DFT (LDA) run on tetragonal HfO₂ in P42/nmc with Gd at 6.25% and Sc at 6.25% of the cation sites and O vacancies at 3.12% of the O sites for charge neutrality, zero stress, one Hf₂₈Gd₂Sc₂O₆₂ special quasirandom structure (SQS) (remark: the same calculation in r2SCAN+rVV10 missed its lab check; the tetragonal cell is distorted, and is tetragonal only on average) finished: relative energy with respect to the ferroelectric Pca2_1 phase = -17.4 meV per formula unit
DFT-PBEsol run on non-polar orthorhombic (Pbcn) HfO2 with N on 9.38% of the anion sites and compensating vacancies on 4.69% of the O sites, Hf₃₂O₅₅N₆ cell at its equilibrium lattice parameters (remark: not checked against measurements) finished: relative energy with respect to the ferroelectric Pca2_1 phase = 155.8 meV per formula unit